First-principles data

| formula | case | functional | Eckart tunneling factor at the highest transition state (100 °C) | Eckart tunneling factor at the highest transition state (200 °C) | Eckart tunneling factor at the highest transition state (300 °C) | Eckart tunneling factor at the highest transition state (400 °C) |
|---|---|---|---|---|---|---|
| the gas-phase ligand exchange RhCp(CO)2 + AlH3 → RhH(CO)2 + AlH2Cp | - | ωB97M-V//ωB97X-D3(BJ) | 1 | 1 | 1 | 1 |
| homogeneous gas-phase silylation step MoO<sub>2</sub>Cl<sub>2</sub> + SiHCl<sub>3</sub> → MoO<sub>2</sub>(SiCl<sub>3</sub>)Cl + HCl | - | ωB97M-V//ωB97X-D3(BJ) | 1.2 | 1.1 | 1.1 | 1.1 |
| the gas-phase reaction HfI4 + cyclo[OSiH2OSiH2OSiH2] → Hf(OSiH2OSiH2OSiH2I)I3 | second reactant: a molecular model of a siloxane ring of three Si; surface modeled: silica | ωB97M-V//ωB97X-D3(BJ) | 1 | 1 | 1 | 1 |
| insertion reaction WF<sub>6</sub> + SiH<sub>2</sub> → W(SiH<sub>2</sub>F)F<sub>5</sub> in the gas phase | - | ωB97M-V//ωB97X-D3(BJ) | 1 | 1 | 1 | 1 |
| gas-phase reaction Al(CH3)3 + Si(OH)(NH2)3 → Al(OSi(NH2)3)(CH3)2 + CH4 | second reactant: a molecular model of a silanol on nitride; surface modeled: silicon nitride | ωB97M-V//ωB97X-D3(BJ) | 1 | 1 | 1 | 1 |
| insertion reaction GeH<sub>4</sub> + SiCl<sub>2</sub> → GeH<sub>3</sub>SiHCl<sub>2</sub> in the gas phase | - | ωB97M-V//ωB97X-D3(BJ) | 1.2 | 1.1 | 1.1 | 1.1 |
| gas-phase ligand-exchange reaction MoOCl<sub>4</sub> + SiH<sub>2</sub>I<sub>2</sub> → MoOCl<sub>3</sub>I + SiH<sub>2</sub>ClI | - | ωB97M-V//ωB97X-D3(BJ) | 1 | 1 | 1 | 1 |
| gas-phase reaction SiHCl<sub>3</sub> + CH<sub>3</sub>CH(CH<sub>3</sub>)OH → SiCl<sub>3</sub>OCH(CH<sub>3</sub>)<sub>2</sub> + H<sub>2</sub> | - | ωB97M-V//ωB97X-D3(BJ) | 4.5 | 2.3 | 1.7 | 1.5 |